First-principles data

vdW-DF-C09 gives Cd_In (site 4 of 6) in In3As2Sb in #8 (with 16.7% cadmium) a theoretical HOMO-LUMO energy gap ΔEHL of 0.000 eV. GFN1-xTB (tight binding) predicts that B_Si (site 4 of 4) in ordered Si0.5Ge0.5 in #156 (sublattice concentration 1/16) has a theoretical HOMO-LUMO energy gap ΔEHL of 0.000 eV. LDA gives Se_Te^× in Cd4S2SeTe in #6 (32-atom supercell) a theoretical HOMO-LUMO energy gap ΔEHL of 0.125 eV. PBEsol gives H_i^× in ordered In0.5Ga0.5N in #156 (36-atom supercell) a theoretical HOMO-LUMO energy gap ΔEHL of 0.000 eV. r2SCAN gives Cl_Se (site 1 of 2) in Cd3Hg3Se2Te4 in #1 (sublattice concentration 1/4) a theoretical HOMO-LUMO energy gap ΔEHL of 0.000 eV. PBE0 gives Cl_S (site 1 of 3) in WMoS3Te in #156 (with 16.7% chlorine) a theoretical HOMO-LUMO energy gap ΔEHL of 0.000 eV. PBE gives V_W^× in 2H-WSe2 (24-atom supercell) (remark: doubtful: the moment doesn't fit the electron count, so bands are partly filled on this k-mesh) a theoretical HOMO-LUMO energy gap ΔEHL of 0.000 eV. optB88-vdW predicts that As_i^× in B3Al3P5As in #25 (24-atom supercell) has a theoretical HOMO-LUMO energy gap ΔEHL of 0.000 eV. PBE predicts that LiSbSe2 in #11 has a theoretical HOMO-LUMO energy gap ΔEHL of 0.076 eV. LDA predicts that I_Se (site 1 of 3) in ordered MoS0.5Se1.5 in #187 (with 16.7% iodine) has a theoretical HOMO-LUMO energy gap ΔEHL of 0.000 eV. PBE gives V_C^× in TaNbC in #12 (24-atom supercell at +1.5% (11-20) epitaxial strain) a theoretical HOMO-LUMO energy gap ΔEHL of 0.000 eV. TPSS gives WMoSTe3 in #156 (biaxially strained by +2.4% in the ordered crystal's own (0001) plane) a theoretical HOMO-LUMO energy gap ΔEHL of 0.000 eV.